Within DFT (r2SCAN), a K-for-La substitution (next to 1 Ca, 3 La and 12 Pt) in CaLa₃Pt₈ (space group Cm) (1 out of 9) is found to have a substitution energy of 2.09 eV.
Within DFT (PBEsol), Zr₄NbZn₃ (space group P4/mmm) is found to have a unit-cell parameter a of 3.372 angstrom and a lattice constant c of 12.91 angstrom.
Within DFT (PBEsol), RhCu₅ (space group Cmmm) is found to have a bulk modulus of 185 GPa.
MgAu2Bi (space group P4/mmm) was studied in PET-OMat-S (machine-learned potential) (remark: without LO-TO splitting), where its maximum zone-center phonon frequency (no LO-TO splitting) equals 214 cm-1.
Within DFT (PBEsol), CsRb₃Cu₂As₂ (space group Pm) is found to have a Voigt–Reuss–Hill shear modulus of 7.59 GPa, a polycrystalline Young's modulus (Hill) of 20.15 GPa and a ν_H of 0.328.
Within DFT (r2SCAN), Ga₃SiCN₃ (space group Pm) is found to have a Debye temperature derived from elastic moduli of 724.1 K.
TiVN (space group P2₁/c) was studied in SevenNet-l3i5 (machine-learned potential) (remark: without LO-TO splitting), where its maximum zone-center phonon frequency (no LO-TO splitting) equals 578 cm-1.
Within AM05, the (11-20) surface of La2Pt3PdSn2 (space group P3m1) (9.2 Å film) is found to have a workfunction of 3.36 eV.
SrMg2Pt (space group Cmcm) was studied in PET-MAD-S 1.6 (machine-learned potential), where its E_form equals -0.65 eV/atom.
Se substituting for Ag in Ag2O3 (space group Fdd2) (8.33% Se) was studied in DFT (r2SCAN), where its theoretical maximum bandgap in the neighbourhood of the Fermi energy equals 0.394 eV and its theoretical energy gap between occupied and unoccupied states equals 0.000 eV.
Within rVV10, a 2D sheet of Sn₂WMo₂S₁₀ (space group Cm) (1L) is found to have an E_form of -0.45 eV/atom.
The (11-20) surface of Cd3STe2 (space group P3m1) (4.4 Å film) was studied in DFT (PBEsol), where its electron affinity χ equals 3.52 eV.
Cr₂NiB₂ (space group Immm) was studied in MACE-MPA-0 (machine-learned potential) (remark: without LO-TO splitting), where its maximum zone-center phonon frequency (no LO-TO splitting) equals 820 cm-1.
ordered In₀.₅Ga₀.₅Te (space group P3m1) was studied in HSE06+D3, where its volume equals 33.7 Å³/atom.
Within DFT (r2SCAN), RuNi₂Cu₂Al₅(110) surface (space group P4/mmm) (slab thickness = 8.4 Å) is found to have a surface energy γ of 1.64 J m-2.
Within DFT (r2SCAN), neutral As on the P site (site 1 of 3) in In₇NP₃As₃ (space group Imm2) (28-atom supercell, elemental reference states) is found to have a defect formation enthalpy ΔH_f of 0.01 eV.